Computed values

With r²SCAN, we obtain for CrIr₃ (space group Pm3̄m) a DOS near E_F (about ±0.2 eV) of 0.671 states/eV per atom, an average v_F of 5.907 10⁵ m/s, a degree of spin polarisation around E_F of 40.57 %, a Voigt–Reuss–Hill shear modulus of 214.9 GPa, a Young's modulus (Voigt–Reuss–Hill average) of 525.2 GPa and an elastic modulus C11 of 528.8 GPa.